DFT (PBEsol) gives Pd₂P in No. 36 a heat of formation of -0.49 eV/atom.

DFT (PBEsol) gives MgPb7SeS7 in Cm a heat of formation of -0.64 eV/atom.

WC gives Pd3AgTe in P21/m (remark: doubtful: it includes the strain energy of another functional's geometry) a heat of formation of -0.16 eV/atom.

PET-OMat-S (machine-learned potential) gives AuAg₆Zn₂ in No. 12 a heat of formation of -0.07 eV/atom.

DFT (r2SCAN) gives FeCo2Pt in P4/mmm (remark: doubtful: it includes the strain energy of another functional's geometry) a heat of formation of -0.16 eV/atom.

rev-vdW-DF2 gives Hf3Ru2Pd in P4/mmm (remark: doubtful: it includes the strain energy of another functional's geometry) a heat of formation of -0.78 eV/atom.

MS-B86bl predicts that RhCoCuAl₃ in No. 38 (remark: doubtful: it includes the strain energy of another functional's geometry) has a heat of formation of -0.66 eV/atom.

DFT (PBEsol) gives AlBAs2 in R3m a heat of formation of -0.02 eV/atom.

DFT (PBEsol) gives Cu₂SnP₂ in No. 164 a heat of formation of -0.04 eV/atom.

r2SCAN+SOC gives BaGa₄ in No. 139 a heat of formation of -0.51 eV/atom.

DFT (LDA) predicts that Ru₄Rh₃Co₅ in No. 156 (remark: doubtful: it includes the strain energy of another functional's geometry) has a heat of formation of 0.12 eV/atom.

hybrid DFT (HSE06) predicts that YFeB in P4/nmm (remark: doubtful: it includes the strain energy of another functional's geometry) has a heat of formation of -0.08 eV/atom.

hybrid DFT (HSE06) gives NaBaSr₃Ta₃O₁₂ in No. 166 a heat of formation of -2.96 eV/atom.

rSCAN predicts that InAl₃P₂As₂ in No. 8 (remark: doubtful: it includes the strain energy of another functional's geometry) has a heat of formation of -0.61 eV/atom.

DFT (PBEsol) gives Pu₂Pt₂In in No. 127 (remark: not the ground state) a heat of formation of -0.81 eV/atom.

DFT (PBEsol) gives Sc₂Ir₃Ga in No. 164 a heat of formation of -0.85 eV/atom.

DFT (PBEsol) gives W₄Cr₉ in No. 166 a heat of formation of 0.07 eV/atom.

DFT (PBEsol) gives In₃Ga₂As₂Sb₃ in No. 5 a heat of formation of -0.14 eV/atom.

rev-vdW-DF2 gives TaSnS4 in C2/m a heat of formation of -0.82 eV/atom.

DFT (r2SCAN) predicts that Hf2ZrCN2 in Immm has a heat of formation of -1.70 eV/atom.

rVV10 predicts that TiCr2Te6 in C2/m has a heat of formation of -0.30 eV/atom.

MACE-MPA-0 (machine-learned potential) gives CsRbV2N4 in F-43m a heat of formation of -0.77 eV/atom.

DFT (LDA) predicts that IrNi₄Zn₅ in No. 123 (remark: doubtful: it includes the strain energy of another functional's geometry) has a heat of formation of -0.26 eV/atom.

DFT (PBEsol) predicts that CoRh₂Se₃S in No. 166 has a heat of formation of -0.42 eV/atom.

OFR2 gives La3PdPtGe2 in C2/c (remark: doubtful: it includes the strain energy of another functional's geometry) a heat of formation of -0.97 eV/atom.

DFT (PBEsol) gives TiTaIn₂ in No. 123 a heat of formation of -0.05 eV/atom.

hybrid DFT (HSE06) gives CoCu8 in I4/mmm (remark: doubtful: it includes the strain energy of another functional's geometry) a heat of formation of 0.02 eV/atom.

DFT (PBEsol) predicts that RbYTlInI₆ in No. 146 has a heat of formation of -1.25 eV/atom.

hybrid DFT (HSE06) gives Pt₂NiAl₄ in No. 166 (remark: doubtful: it includes the strain energy of another functional's geometry) a heat of formation of -1.01 eV/atom.

hybrid DFT (HSE06) gives La₃IrO₇ in No. 63 a heat of formation of -2.69 eV/atom.

hybrid DFT (HSE06) predicts that Mn₃Ir₂Se₈ in No. 12 (remark: not the ground state) has a heat of formation of -0.52 eV/atom.

DFT (PBEsol) predicts that PdZn₈ in No. 139 has a heat of formation of -0.14 eV/atom.